Calculated properties

C<sub>16</sub>H<sub>10</sub>F<sub>4</sub>I<sub>2</sub>N<sub>6</sub>O<sub>2</sub> (space group P-1, No. 2) by r²SCAN+rVV10 -> nearest-neighbour H–N distance 1.01 Å, nearest-neighbour C–H distance 1.08 Å, nearest-neighbour C–O distance 1.24 Å, nearest-neighbour C–N distance 1.33 Å, nearest-neighbour C–F distance 1.34 Å, distance between nearest carbon atoms 1.39 Å
Cu<sub>4</sub>Mg<sub>8</sub>Ca (space group I4/mmm, No. 139) by DFT (r2SCAN) -> distance between nearest copper atoms 2.69 Å, nearest-neighbour Mg–Cu distance 2.75 Å, nearest-neighbour Ca–Mg distance 3.25 Å
InAgRhSc (space group F-43m, No. 216) by DFT (r2SCAN) -> nearest-neighbour Rh–In distance 2.84 Å, nearest-neighbour Sc–Ag distance 2.84 Å
CrFr<sub>4</sub>S<sub>4</sub> (space group P4<sub>2</sub>/nmc, No. 137) by r²SCAN+rVV10 -> nearest-neighbour Cr–S distance 2.20 Å, nearest-neighbour Fr–S distance 3.56 Å